Computed values

Hf4ZrS9Se in P3m1, neutral Hf self-interstitial, 60-atom host supercell by r2SCAN+D3(BJ) (remark: doubtful: the moment doesn't fit the electron count, so bands are partly filled on this k-mesh) => net μ_spin per cell 0.503 Bohr magnetons, largest atomic spin magnetic moment 0.040 Bohr magnetons
V4WIr5 in P4/mmm by HSE06 => DOS within ~0.2 eV of EF 0.715 states/eV per atom
H8Mn4P4SO19 in P1 by vdW-DF-cx (remark: not the ground state) => largest atomic spin magnetic moment 3.602 Bohr magnetons
NaAlI4 in I-4, Si replacing Al, 1/8 substitution by r²SCAN => net μ_spin per cell 1 Bohr magnetons, largest atomic spin magnetic moment 0.257 Bohr magnetons
HfAu2Zn in Fm-3m, (110)-oriented surface, 9.2 Å thick by r²SCAN => DOS within ~0.2 eV of EF 0.530 states/eV per atom
Mo3B2 in P4/mbm, Zn replacing Mo (6-fold site), 1/18 substitution by PBEsol => DOS within ~0.4 eV of EF 0.488 states/eV per atom
Ca2MgPAs in Cmc21 by vdW-DF => volume 25.7 Å^3/atom
Nb3S4 in P-3m1, Mo substituting for Nb (site 1 of 2), 1 in 12 by HSE06+D3(BJ) => ΔE_sub 1.54 eV
AgIn2Te3I in Cm, (010)-oriented surface, 11.1 Å thick by sX-LDA => conduction band minimum below the vacuum level 4.52 eV
TaPt5 in Cmmm, (010)-oriented surface, 5.9 Å thick by r²SCAN => DOS within ~0.2 eV of EF 0.621 states/eV per atom
SrAuAs in I41md, (110) surface, 6.2 Å film by LDA => ionisation energy 3.94 eV
ErAgTe2 in P-421m, (100)-oriented surface, 3.5 Å thick by PBEsol+U+SOC (remark: doubtful: it includes the strain energy of another functional's geometry) => γ_surf 0.63 J/m^2
Hf2PbC in P63/mmc, (11-20) surface, 6.7 Å film by PBEsol => DOS within ~0.2 eV of EF 0.618 states/eV per atom
Ag2MnGeTe4 in I-42m, neutral Mn self-interstitial, vs. pure elements, 32 atoms/cell by r²SCAN => formation energy E_f 0.64 eV
Nb2Rh9Zn in P4/mmm by HSE06 => C33 378.6 GPa, C44 170.5 GPa, VRH Poisson's ratio 0.273
Ti8CN4 in P-4m2, W replacing Ti (site 1 of 4), 1/16 substitution by HSE06 => DOS within ~0.4 eV of EF 0.371 states/eV per atom
Ba3SrNi2H8 in Amm2 by PET-OMat-S (machine-learned potential) => VRH shear modulus G 14.33 GPa, Hill-averaged Young's modulus 37.01 GPa, highest Γ-point phonon frequency of the simulation cell 1721 cm-1, energy relative to the composition-weighted average of Sr2NiH4 and Ba2NiH4 in their I4/mmm forms 6.776 meV/atom, VRH Poisson's ratio 0.292, speed of sound (longitudinal, polycrystalline) 3.330 km/s
Ni3Bi2Se2 in I213, neutral Ni-on-Se antisite, 28-atom host supercell by PBEsol => DOS within ~0.4 eV of EF 0.526 states/eV per atom
Pd6CuBi in P4/mmm, Pb replacing Bi, 1/4 substitution by r2SCAN+SOC => ΔE_sub -0.19 eV
YScN2 in Pmmm, neutral N vacancy defect (next to 2 Sc and 4 Y), vs. pure elements, 24 atoms/cell by LDA (remark: doubtful: it includes the strain energy of another functional's geometry) => formation energy E_f 4.26 eV
BN in F-43m, neutral F interstitial, in the boron-rich limit, using a cell of 54 atoms by SevenNet-l3i5 (machine-learned potential) => formation energy E_f 6.82 eV
ZrMo2VS8 in Pmm2, Cl replacing S (next to 2 Mo and 1 V), 1/16 substitution by r2SCAN+D3(BJ) => DOS within ~0.4 eV of EF 0.400 states/eV per atom
Pd6AgAlGa in Fmm2 by MACE-MPA-0 (machine-learned potential) => transverse acoustic velocity vT in polycrystalline form 2.041 km/s, Debye temperature from elastic wave velocities 275.4 K
half-Heusler ZrPdGe, (110)-oriented surface, 4.3 Å thick by mTASK => ionisation energy 3.46 eV
BaPd4B in Pnma by LDA (remark: doubtful: it includes the strain energy of another functional's geometry) => ΔHf -0.47 eV/atom
HfZrN in P3m1, C replacing N, 1/9 substitution by HSE06 (remark: doubtful: it includes the strain energy of another functional's geometry) => ΔE_sub 1.71 eV
La4RhPd in P4/mcc, (101)-oriented surface, 7.1 Å thick by HSEsol (remark: doubtful: it includes the strain energy of another functional's geometry) => γ_surf 0.84 J/m^2
Mg2Ni3In in P63/mmc, neutral Mg-on-In antisite, vs. pure elements, 36 atoms/cell by r2SCAN+rVV10 (remark: doubtful: it includes the strain energy of another functional's geometry) => formation energy E_f 0.45 eV
NbRhCuIn in F-43m, V substituting for Nb, 1 in 8 by HSE06 => ΔE_sub 0.66 eV
Pb2GeTe2Se in C2/c by PET-OMAD-S (machine-learned potential) => bulk modulus B 45 GPa
CaPS3 in C2/m by rev-vdW-DF2 => lattice parameter a 6.512 Å, b lattice parameter 11.29 Å, cell length c 6.869 Å, density 2.311 g cm⁻³, avg. NN distance rNN 2.204 Å, cell angle beta (conventional cell) 107.8 °
SrCuNiP2 in I-4m2, Co replacing Ni, 1/5 substitution by r²SCAN => lattice parameter a 4.031 Å, cell length c 9.770 Å, average distance from the dopant site to its 4 nearest neighbors 2.286 Å, change in average atomic volume 0.287 %